Within LAK on r2SCAN geometries, an H atom (neighbours Ga at 1.64 Å (which has 4 O), Zn at 1.78 Å (3 O); nearest O at 2.79 and 2.82 Å) at an O vacancy holding two H (charge +1; as one H on metal and a hydroxyl; the missing O was bonded to 1 In, 1 Ga and 1 Zn; nearest metals Ga at 1.7 Å, Zn at 2.0 Å, Zn at 2.9 Å, In at 3.0 Å and In at 3.6 Å) in low-density a-InGaZnO4 (ρ = 5.24 g/cm³) (remark: not checked against measurements; a learned potential made the glass) is found to have a ¹H isotropic hyperfine coupling constant of 8.5 MHz, a smallest-magnitude principal value of the ¹H hyperfine tensor of 7.6 MHz, a ¹H hyperfine interaction along the principal axis of second-strongest coupling of 8.1 MHz and a principal value of A(¹H) with the largest magnitude of 9.8 MHz.
An H atom (neighbours In at 2.02 Å (which has 5 O), In at 2.16 Å (5 O), In at 2.32 Å (4 O); nearest O at 2.53 and 2.81 Å) at an O vacancy holding one H (charge 0; as H on metal; the missing O was bonded to 3 In; nearest metals In at 2.0 Å, In at 2.3 Å, In at 2.5 Å, In at 3.0 Å and In at 3.5 Å) in amorphous 3:2:1 indium-gallium-zinc oxide was studied in LAK on r2SCAN geometries (remark: not checked against measurements; a learned potential made the glass; it may ionize in a larger cell; this form is never the stable one in HSE06), where its ¹H isotropic hyperfine coupling constant equals 92 MHz, its smallest-magnitude principal value of the ¹H hyperfine tensor equals 87.0 MHz, its ¹H hyperfine interaction along the principal axis of second-strongest coupling equals 88.0 MHz and its principal value of A(¹H) with the largest magnitude equals 101 MHz.
Within r²SCAN, an H that isn't a hydroxyl's at interstitial H (charge 0; with a neutral H atom or a hole on O) in amorphous Ga-Zn mixed oxide with a molar Ga-to-Zn ratio of 5:1 (remark: a learned potential made the glass; such forms are almost never the stable ones) is found to have a ⟨a_iso(¹H)⟩ over 5 sites of 1135 MHz, a min a_iso(¹H) over 5 sites of 1068 MHz, a ¹H isotropic hyperfine parameter (upper end of the range over 5 sites) of 1174 MHz and a 1σ spread in A_iso(¹H) across 5 sites of 43 MHz.
Within r²SCAN, an H atom (neighbours Zn at 1.78 Å (which has 4 O), Zn at 1.81 Å (3 O), Zn at 1.98 Å (4 O); nearest O at 2.46 and 2.54 Å) at interstitial H (charge 0; as H on metal; nearest metals Zn at 1.8 Å, Zn at 1.8 Å, Zn at 2.0 Å, Zn at 2.6 Å and Ga at 2.8 Å) in amorphous Ga-Zn mixed oxide with a molar Ga-to-Zn ratio of 1:2 (remark: a learned potential made the glass; the structure isn't a minimum in HSE06; this form is never the stable one in HSE06) is found to have a ¹H isotropic hyperfine coupling constant of 572 MHz, a smallest-magnitude principal value of the ¹H hyperfine tensor of 570 MHz, a ¹H hyperfine interaction along the principal axis of second-strongest coupling of 571 MHz and a principal value of A(¹H) with the largest magnitude of 573 MHz.
An H atom (neighbours Ga at 1.57 Å (which has 3 O), Zn at 1.66 Å (4 O); nearest O at 2.24 and 2.65 Å) at an O vacancy holding one H (charge 0; as H on metal; the missing O was bonded to 1 In, 2 Ga and 1 Zn; nearest metals Ga at 1.8 Å, Zn at 2.1 Å, In at 2.3 Å, Ga at 2.5 Å and Ga at 3.5 Å) in amorphous 1:4:1 indium-gallium-zinc oxide was studied in r²SCAN (remark: not checked against measurements; a learned potential made the glass; it may ionize in a larger cell; this form is never the stable one in HSE06), where its ¹H isotropic hyperfine coupling constant equals 10.1 MHz, its smallest-magnitude principal value of the ¹H hyperfine tensor equals 8.8 MHz, its ¹H hyperfine interaction along the principal axis of second-strongest coupling equals 8.9 MHz and its principal value of A(¹H) with the largest magnitude equals 12.7 MHz.
Within r²SCAN, an H atom (neighbours Ga at 1.71 Å (which has 4 O), Ga at 1.92 Å (3 O), Ga at 2.02 Å (5 O); nearest O at 2.31 and 2.40 Å) at an O vacancy holding one H (charge 0; as H on metal; the missing O was bonded to 4 Ga; nearest metals Ga at 1.6 Å, Ga at 2.0 Å, Ga at 2.2 Å, Ga at 2.2 Å and Ga at 3.3 Å) in amorphous Ga2O3 (remark: not checked against measurements; a learned potential made the glass; it may ionize in a larger cell; this form is never the stable one in HSE06) is found to have a ¹H isotropic hyperfine coupling constant of 89 MHz, a smallest-magnitude principal value of the ¹H hyperfine tensor of 79.0 MHz, a ¹H hyperfine interaction along the principal axis of second-strongest coupling of 81.0 MHz and a principal value of A(¹H) with the largest magnitude of 108 MHz.
An H that isn't a hydroxyl's at an O vacancy holding one H (charge 0; with one electron trapped on metals) in amorphous 1:2:1 indium-gallium-zinc oxide was studied in r²SCAN (remark: not checked against measurements; a learned potential made the glass; such forms are almost never the stable ones; some sites may ionize in a larger cell), where its ⟨a_iso(¹H)⟩ over 13 sites equals 44 MHz, its min a_iso(¹H) over 13 sites equals 7 MHz, its ¹H isotropic hyperfine parameter (upper end of the range over 13 sites) equals 147 MHz, its 1σ spread in A_iso(¹H) across 13 sites equals 43 MHz, its isotropic ¹H hyperfine coupling (mean over the 4 sites where it's bonded to 1 Ga) equals 27 MHz and its isotropic ¹H hyperfine coupling (mean over the 3 sites where it's bonded to 1 In and 1 Ga) equals 68 MHz.
An H atom (neighbours Zn at 1.75 Å (which has 4 O); nearest O at 2.31 and 2.40 Å) with the most spin in its sphere at interstitial H (charge 0; as H on metal; nearest metals Zn at 1.7 Å, Ga at 2.8 Å, Ga at 2.8 Å, Zn at 3.0 Å and Zn at 3.1 Å) in amorphous 1:3:2 indium-gallium-zinc oxide was studied in LAK on r2SCAN geometries (remark: a learned potential made the glass; the structure isn't a minimum in HSE06; this form is never the stable one in HSE06), where its ¹H isotropic hyperfine coupling constant equals 1030 MHz, its smallest-magnitude principal value of the ¹H hyperfine tensor equals 1028 MHz, its ¹H hyperfine interaction along the principal axis of second-strongest coupling equals 1028 MHz and its principal value of A(¹H) with the largest magnitude equals 1032 MHz.
An H atom (neighbours Zn at 1.73 Å (which has 4 O), Zn at 1.80 Å (4 O); nearest O at 2.47 and 2.67 Å) at interstitial H (charge 0; as H on metal; nearest metals Zn at 1.7 Å, Zn at 1.8 Å, Zn at 3.0 Å, Zn at 3.2 Å and Zn at 3.3 Å) in amorphous Ga-Zn mixed oxide with a molar Ga-to-Zn ratio of 1:5 was studied in HSE06 on r2SCAN geometries (remark: a learned potential made the glass; this form is never the stable one in HSE06), where its ¹H isotropic hyperfine coupling constant equals 736 MHz, its smallest-magnitude principal value of the ¹H hyperfine tensor equals 735 MHz, its ¹H hyperfine interaction along the principal axis of second-strongest coupling equals 736 MHz and its principal value of A(¹H) with the largest magnitude equals 738 MHz.
Within r²SCAN, an H that isn't a hydroxyl's at an O vacancy holding one H (charge 0; with one electron trapped on metals) in amorphous Ga-Zn mixed oxide with a molar Ga-to-Zn ratio of 1:1 (remark: not checked against measurements; a learned potential made the glass; such forms are almost never the stable ones; some sites may ionize in a larger cell) is found to have an isotropic ¹H hyperfine coupling (mean over the 5 sites where it's bonded to 2 Zn) of 30 MHz.
An H atom (neighbours Zn at 1.69 Å (which has 3 O), Zn at 1.76 Å (4 O); nearest O at 2.41 and 2.55 Å) at an O vacancy holding one H (charge 0; as H on metal; the missing O was bonded to 1 In and 2 Zn; nearest metals In at 1.7 Å, Zn at 2.2 Å, Zn at 2.5 Å, Zn at 2.6 Å and Zn at 3.1 Å) in amorphous In-Zn mixed oxide with a molar In-to-Zn ratio of 1:5 was studied in HSE06 on r2SCAN geometries (remark: not checked against measurements; a learned potential made the glass; this form is never the stable one in HSE06), where its ¹H isotropic hyperfine coupling constant equals 56.7 MHz, its smallest-magnitude principal value of the ¹H hyperfine tensor equals 55.0 MHz, its ¹H hyperfine interaction along the principal axis of second-strongest coupling equals 55.3 MHz and its principal value of A(¹H) with the largest magnitude equals 59.9 MHz.
Within HSE06 on r2SCAN geometries, an H atom (neighbours Zn at 1.66 Å (which has 4 O); nearest O at 2.66 and 2.68 Å) with the most spin in its sphere at interstitial H (charge 0; as H on metal; nearest metals Zn at 1.7 Å, Ga at 3.0 Å, Zn at 3.4 Å, In at 3.4 Å and In at 3.5 Å) in amorphous 2:1:2 indium-gallium-zinc oxide (remark: a learned potential made the glass; the structure isn't a minimum in HSE06; this form is never the stable one in HSE06) is found to have a ¹H isotropic hyperfine coupling constant of 1045 MHz, a smallest-magnitude principal value of the ¹H hyperfine tensor of 1044 MHz, a ¹H hyperfine interaction along the principal axis of second-strongest coupling of 1045 MHz and a principal value of A(¹H) with the largest magnitude of 1047 MHz.
Within LAK on r2SCAN geometries, an H atom (neighbours Zn at 1.85 Å (which has 4 O), Zn at 1.98 Å (4 O), In at 2.35 Å (5 O); nearest O at 2.22 and 2.36 Å) with the most spin in its sphere at interstitial H (charge 0; as H on metal; nearest metals Zn at 1.8 Å, Zn at 2.0 Å, In at 2.3 Å, In at 3.0 Å and Zn at 3.1 Å) in amorphous In-Zn mixed oxide with a molar In-to-Zn ratio of 1:3 (remark: a learned potential made the glass; the structure isn't a minimum in HSE06; this form is never the stable one in HSE06) is found to have a ¹H isotropic hyperfine coupling constant of 839 MHz, a smallest-magnitude principal value of the ¹H hyperfine tensor of 835 MHz, a ¹H hyperfine interaction along the principal axis of second-strongest coupling of 839 MHz and a principal value of A(¹H) with the largest magnitude of 843 MHz.
Within LAK on r2SCAN geometries, an H atom (neighbours Zn at 1.70 Å (which has 3 O), Zn at 1.86 Å (4 O); nearest O at 2.51 and 2.54 Å; H at 2.27 Å) with the most spin in its sphere at an O vacancy holding two H (charge +1; as two H on metals; the missing O was bonded to 1 Ga and 2 Zn; nearest metals Ga at 1.9 Å, Zn at 2.0 Å, Zn at 2.2 Å, Zn at 3.2 Å and Ga at 3.3 Å) in amorphous 1:1:2 indium-gallium-zinc oxide (remark: a learned potential made the glass; the structure isn't a minimum in HSE06; this form is never the stable one in HSE06) is found to have a ¹H isotropic hyperfine coupling constant of 644 MHz, a smallest-magnitude principal value of the ¹H hyperfine tensor of 642 MHz, a ¹H hyperfine interaction along the principal axis of second-strongest coupling of 643 MHz and a principal value of A(¹H) with the largest magnitude of 648 MHz.
Within HSE06 on r2SCAN geometries, an H atom (neighbours Ga at 1.84 Å (which has 4 O), In at 2.03 Å (4 O); nearest O at 2.48 and 2.62 Å) at an O vacancy holding one H (charge 0; as H on metal; the missing O was bonded to 1 In and 2 Ga; nearest metals In at 1.8 Å, Ga at 1.9 Å, Ga at 2.4 Å, Zn at 2.8 Å and In at 3.0 Å) in amorphous 2:3:1 indium-gallium-zinc oxide (remark: not checked against measurements; a learned potential made the glass; this form is never the stable one in HSE06) is found to have a ¹H isotropic hyperfine coupling constant of 281 MHz, a smallest-magnitude principal value of the ¹H hyperfine tensor of 274 MHz, a ¹H hyperfine interaction along the principal axis of second-strongest coupling of 276 MHz and a principal value of A(¹H) with the largest magnitude of 292 MHz.
An H atom (neighbours Zn at 1.77 Å (which has 4 O), Ga at 1.95 Å (4 O); nearest O at 2.10 and 2.25 Å) with the most spin in its sphere at an O vacancy holding two H (charge +1; as two H on metals; the missing O was bonded to 2 Ga and 2 Zn; nearest metals Ga at 2.2 Å, Zn at 2.4 Å, Ga at 2.4 Å, Zn at 2.6 Å and Ga at 3.6 Å) in amorphous Ga-Zn mixed oxide with a molar Ga-to-Zn ratio of 2:1 was studied in HSE06 on r2SCAN geometries (remark: a learned potential made the glass; this form is never the stable one in HSE06), where its ¹H isotropic hyperfine coupling constant equals 936 MHz, its smallest-magnitude principal value of the ¹H hyperfine tensor equals 933 MHz, its ¹H hyperfine interaction along the principal axis of second-strongest coupling equals 937 MHz and its principal value of A(¹H) with the largest magnitude equals 940 MHz.
An H atom (neighbours Zn at 1.63 Å (which has 3 O), Zn at 1.87 Å (4 O), In at 2.42 Å (5 O); nearest O at 2.20 and 2.65 Å) at interstitial H (charge 0; as H on metal; nearest metals Zn at 1.6 Å, Zn at 1.9 Å, In at 2.4 Å, Zn at 3.1 Å and Zn at 3.2 Å) in amorphous In-Zn oxide (In:Zn = 1:1) was studied in r²SCAN (remark: a learned potential made the glass; the structure isn't a minimum in HSE06; this form is never the stable one in HSE06), where its ¹H isotropic hyperfine coupling constant equals 454 MHz, its smallest-magnitude principal value of the ¹H hyperfine tensor equals 453 MHz, its ¹H hyperfine interaction along the principal axis of second-strongest coupling equals 454 MHz and its principal value of A(¹H) with the largest magnitude equals 456 MHz.
An H atom (neighbours Zn at 2.16 Å (which has 5 O); nearest O at 2.24 and 2.46 Å) with the most spin in its sphere at interstitial H (charge 0; as H on metal; nearest metals Zn at 2.2 Å, In at 2.5 Å, In at 2.6 Å, In at 2.9 Å and Zn at 3.0 Å) in amorphous In-Zn mixed oxide with a molar In-to-Zn ratio of 1:2 was studied in HSE06 on r2SCAN geometries (remark: a learned potential made the glass; the structure isn't a minimum in HSE06; this form is never the stable one in HSE06), where its ¹H isotropic hyperfine coupling constant equals 1210 MHz, its smallest-magnitude principal value of the ¹H hyperfine tensor equals 1205 MHz, its ¹H hyperfine interaction along the principal axis of second-strongest coupling equals 1212 MHz and its principal value of A(¹H) with the largest magnitude equals 1214 MHz.
Within LAK on r2SCAN geometries, an H atom (neighbours Zn at 1.99 Å (which has 4 O), In at 2.21 Å (4 O); nearest O at 2.35 and 2.38 Å) with the most spin in its sphere at interstitial H (charge 0; as H on metal; nearest metals Zn at 2.0 Å, In at 2.2 Å, Zn at 2.6 Å, In at 2.8 Å and In at 3.1 Å) in amorphous 4:1:1 indium-gallium-zinc oxide (remark: a learned potential made the glass; the structure isn't a minimum in HSE06; this form is never the stable one in HSE06) is found to have a ¹H isotropic hyperfine coupling constant of 1055 MHz, a smallest-magnitude principal value of the ¹H hyperfine tensor of 1052 MHz, a ¹H hyperfine interaction along the principal axis of second-strongest coupling of 1054 MHz and a principal value of A(¹H) with the largest magnitude of 1058 MHz.
An H atom (neighbours Zn at 1.62 Å (which has 3 O), Zn at 1.89 Å (4 O); nearest O at 2.65 and 2.88 Å) at an O vacancy holding one H (charge 0; as H on metal; the missing O was bonded to 2 Ga and 2 Zn; nearest metals Zn at 1.8 Å, Zn at 2.2 Å, Ga at 2.7 Å, Ga at 3.1 Å and Ga at 3.4 Å) in amorphous In-Ga-Zn oxide (In:Ga:Zn = 1:3:6) was studied in HSE06 on r2SCAN geometries (remark: not checked against measurements; a learned potential made the glass; this form is never the stable one in HSE06), where its ¹H isotropic hyperfine coupling constant equals 3.2 MHz, its smallest-magnitude principal value of the ¹H hyperfine tensor equals 2.4 MHz, its ¹H hyperfine interaction along the principal axis of second-strongest coupling equals 2.6 MHz and its principal value of A(¹H) with the largest magnitude equals 4.7 MHz.
An H atom (neighbours Zn at 1.74 Å (which has 4 O); nearest O at 2.26 and 2.46 Å) at interstitial H (charge 0; as H on metal; nearest metals Zn at 1.7 Å, In at 2.5 Å, Zn at 3.1 Å, In at 3.1 Å and In at 3.3 Å) in amorphous 5:1:6 indium-gallium-zinc oxide was studied in LAK on r2SCAN geometries (remark: a learned potential made the glass; the structure isn't a minimum in HSE06; this form is never the stable one in HSE06), where its ¹H isotropic hyperfine coupling constant equals 797 MHz, its smallest-magnitude principal value of the ¹H hyperfine tensor equals 794 MHz, its ¹H hyperfine interaction along the principal axis of second-strongest coupling equals 796 MHz and its principal value of A(¹H) with the largest magnitude equals 800 MHz.
Within LAK on r2SCAN geometries, an H atom (neighbours Ga at 1.64 Å (which has 4 O), Ga at 1.83 Å (4 O); nearest O at 2.41 and 2.60 Å) at an O vacancy holding one H (charge 0; as H on metal; the missing O was bonded to 3 Ga; nearest metals Ga at 1.7 Å, Ga at 1.9 Å, Ga at 2.2 Å, In at 3.1 Å and Ga at 3.4 Å) in amorphous In-Ga mixed oxide with a molar In-to-Ga ratio of 1:5 (remark: not checked against measurements; a learned potential made the glass; this form is never the stable one in HSE06) is found to have a ¹H isotropic hyperfine coupling constant of 11 MHz, a smallest-magnitude principal value of the ¹H hyperfine tensor of 9.2 MHz, a ¹H hyperfine interaction along the principal axis of second-strongest coupling of 10.0 MHz and a principal value of A(¹H) with the largest magnitude of 13.8 MHz.
Within r²SCAN, an H atom (neighbours Ga at 1.67 Å (which has 4 O), In at 2.04 Å (5 O); nearest O at 2.48 and 2.49 Å) at an O vacancy holding one H (charge 0; as H on metal; the missing O was bonded to 3 In and 1 Ga; nearest metals Ga at 1.8 Å, In at 2.2 Å, In at 2.4 Å, In at 2.8 Å and Ga at 3.0 Å) in amorphous In-Ga mixed oxide with a molar In-to-Ga ratio of 1:2 (remark: not checked against measurements; a learned potential made the glass; this form is never the stable one in HSE06) is found to have a ¹H isotropic hyperfine coupling constant of 26.8 MHz, a smallest-magnitude principal value of the ¹H hyperfine tensor of 24.6 MHz, a ¹H hyperfine interaction along the principal axis of second-strongest coupling of 25.1 MHz and a principal value of A(¹H) with the largest magnitude of 30.8 MHz.
An H atom (neighbours Zn at 1.69 Å (which has 4 O), Zn at 1.70 Å (3 O); nearest O at 2.51 and 2.64 Å) at interstitial H (charge 0; as H on metal; nearest metals Zn at 1.7 Å, Zn at 1.7 Å, Zn at 2.6 Å, Zn at 2.8 Å and Zn at 3.1 Å) in amorphous 2:1:3 indium-gallium-zinc oxide was studied in r²SCAN (remark: a learned potential made the glass; this form is never the stable one in HSE06), where its ¹H isotropic hyperfine coupling constant equals 357 MHz, its smallest-magnitude principal value of the ¹H hyperfine tensor equals 356 MHz, its ¹H hyperfine interaction along the principal axis of second-strongest coupling equals 357 MHz and its principal value of A(¹H) with the largest magnitude equals 358 MHz.
Within r²SCAN, an H atom (no metal; nearest O at 2.08 and 2.45 Å; H at 0.760 Å) at an O vacancy holding two H (charge +1; as H2; the missing O was bonded to 1 In and 2 Ga; nearest metals Ga at 1.8 Å, In at 2.1 Å, Ga at 3.0 Å, Ga at 3.0 Å and Ga at 3.2 Å) in amorphous In-Ga mixed oxide with a molar In-to-Ga ratio of 1:1 (remark: not checked against measurements; a learned potential made the glass; it may ionize in a larger cell; this form is never the stable one in HSE06) is found to have a ¹H isotropic hyperfine coupling constant of 73.8 MHz, a smallest-magnitude principal value of the ¹H hyperfine tensor of 71.8 MHz, a ¹H hyperfine interaction along the principal axis of second-strongest coupling of 72.8 MHz and a principal value of A(¹H) with the largest magnitude of 76.8 MHz.